When COOH adsorbed on Rh(211) precovered with 5.6 CO per nm² (1.07 nm² cell) is calculated with rev-vdW-DF2 (remark: this method missed its lab check on clean surfaces), the formation energy relative to H2O(g), CH4(g) and H2(g) is 1.13 eV and the adsorption energy relative to that on the clean surface (positive = destabilized) is 0.16 eV.